DFT results

1. CdI2-type HfS2, +1.2% [1-100] uniaxial strain: M05 calculated direct band gap 3.733 eV
2. Bi2SO6 in Ccce: GW (G₀W₀@HSE06) calculated direct band gap 4.127 eV
3. Ag3SF in #146: DD-r2SCANH calculated direct band gap 1.966 eV
4. KIrSe2 in R3m: mBEEF calculated direct band gap 1.458 eV
5. BeZnSn2N4 in I-4: DFT-LDA calculated direct band gap 0.587 eV
6. Ruddlesden–Popper Sr3Ti2O7 in I4/mmm: HSE calculated direct band gap 3.720 eV
7. ZnIr2Se4 (zinc iridium selenide) in #227: GGA-PBEsol calculated direct band gap 0.551 eV
8. Rb2AgCuTe2 (rubidium silver copper telluride) in #187: HSE calculated direct band gap 1.295 eV
9. vacancy-ordered double perovskite HfCs2I6: HSE calculated direct band gap 3.198 eV
10. Rb2K2Sr3CaBi4 in Fmm2: r2SCAN+D3(BJ) calculated direct band gap 1.253 eV
11. GeS2 in #43, shear strain of +4.5% between the [001] and [010] directions: PBE0 calculated direct band gap 4.390 eV
12. HgZrF6 (mercury zirconium fluoride) in #148: HSE calculated direct band gap 6.485 eV